SrCu2Al3 (space group P6/mmm) was studied in PET-OMAD-S (machine-learned potential), where its wavenumber of the lowest-lying optical phonon at the Brillouin zone centre (negative if imaginary) equals 108.1 cm^-1.
Within rVV10, WReS3Te (space group P3m1) (+1.12% shear strain between [0001] and [1-100]) is found to have a wavenumber of the lowest-lying optical phonon at the Brillouin zone centre (negative if imaginary) of 18.72 cm^-1.
CsScS2 (space group P63/mmc) (-1.5% uniaxial strain along [1-100]) was studied in HSE, where its wavenumber of the lowest-lying optical phonon at the Brillouin zone centre (negative if imaginary) equals 47.59 cm^-1.
Within GGA-PBEsol, magnesium scandium selenide (space group I-42m) is found to have a wavenumber of the lowest-lying optical phonon at the Brillouin zone centre (negative if imaginary) of 59.28 cm^-1, a mean high-frequency relative permittivity of 5.675, an isotropically averaged refractive index n(λ → ∞) of 2.382 and a signed birefringence (nε − nω) of -0.102.
lithium hydrogen selenide (space group Cc) (+1.6% uniaxial strain parallel to [001]) was studied in GGA-PBEsol, where its wavenumber of the lowest-lying optical phonon at the Brillouin zone centre (negative if imaginary) equals 72.99 cm^-1.
Within HSE06+D3, HfTi2S6 (space group R-3) (lattice fixed to that of HfZr2S6) is found to have a wavenumber of the lowest-lying optical phonon at the Brillouin zone centre (negative if imaginary) of 67.34 cm^-1.
Within GGA-PBEsol, LiZrRhSn (space group F-43m) is found to have a wavenumber of the lowest-lying optical phonon at the Brillouin zone centre (negative if imaginary) of 171.7 cm^-1, a mean high-frequency relative permittivity of 17.98, an average lattice thermal conductivity at 300 K of 14.79 W/m·K, a Tr(κL)/3 at 300 K with zero isotopic mass variance of 16.16 W/m·K, an isotropically averaged refractive index n(λ → ∞) of 4.241 and a signed birefringence (nε − nω) of 0.000.
Ti3Mn2Pd (space group P4/mmm) (lattice fixed to that of Hf3Mn2Pd) was studied in HSE, where its wavenumber of the lowest-lying optical phonon at the Brillouin zone centre (negative if imaginary) equals 87.26 cm^-1.